Simulation summary

crystal & space group & functional & result \\
\hline
K2Zn2CrSe4 & C2/m, monoclinic & r²SCAN+rVV10 & absolute value of the nuclear quadrupole coupling constant of zinc 7.85 MHz; highest pure quadrupole resonance frequency of zinc 2.11 MHz; Vzz at the Cr nucleus 0.77 ×10²¹ V/m²; Cr-site field-gradient asymmetry parameter 0.08; absolute value of the nuclear quadrupole coupling constant of chromium 2.79 MHz; highest pure quadrupole resonance frequency of chromium 1.40 MHz \\
CsNaZn2Br6 & C2/c, monoclinic & r²SCAN+rVV10 & absolute value of the nuclear quadrupole coupling constant of sodium 1.07 MHz; highest pure quadrupole resonance frequency of sodium 0.567 MHz; Vzz at the Zn nucleus -6.44 ×10²¹ V/m²; Zn-site field-gradient asymmetry parameter 0.72; absolute value of the nuclear quadrupole coupling constant of zinc 19.0 MHz; highest pure quadrupole resonance frequency of zinc 5.27 MHz \\
Sr2ScMoO6 & P-1, triclinic & r²SCAN+U & absolute value of the nuclear quadrupole coupling constant of scandium 9.34 MHz; highest pure quadrupole resonance frequency of scandium 1.96 MHz; Vzz at the Mo nucleus 6.91 ×10²¹ V/m²; Mo-site field-gradient asymmetry parameter 0.19; absolute value of the nuclear quadrupole coupling constant of molybdenum 3.68 MHz; highest pure quadrupole resonance frequency of molybdenum 1.09 MHz \\
Na3GdI3Br3 & R3, rhombohedral & r²SCAN+rVV10 & absolute value of the nuclear quadrupole coupling constant of iodine 215 MHz; highest pure quadrupole resonance frequency of iodine 58.8 MHz; Vzz at the Br nucleus 8.62 ×10²¹ V/m²; Br-site field-gradient asymmetry parameter 0.94; absolute value of the nuclear quadrupole coupling constant of bromine 64.3 MHz; highest pure quadrupole resonance frequency of bromine 36.6 MHz \\
RbNdS2 & R-3m, rhombohedral & r²SCAN+rVV10 & absolute value of the nuclear quadrupole coupling constant of sulfur 0.107 MHz; highest pure quadrupole resonance frequency of sulfur 0.054 MHz \\
K2MgF4 & I4/mmm & DFT (r2SCAN) & absolute value of the nuclear quadrupole coupling constant of magnesium 1.11 MHz; highest pure quadrupole resonance frequency of magnesium 0.333 MHz \\
RuB2 & Pmmn & DFT (r2SCAN) & absolute value of the nuclear quadrupole coupling constant of boron 0.611 MHz; highest pure quadrupole resonance frequency of boron 0.330 MHz \\
ScHf3Zr2 & P-62m, hexagonal & DFT (r2SCAN) & absolute value of the nuclear quadrupole coupling constant of hafnium 1241 MHz; highest pure quadrupole resonance frequency of hafnium 266 MHz; Vzz at the Zr nucleus 2.82 ×10²¹ V/m²; Zr-site field-gradient asymmetry parameter 0.00; absolute value of the nuclear quadrupole coupling constant of zirconium 12.0 MHz; highest pure quadrupole resonance frequency of zirconium 3.59 MHz \\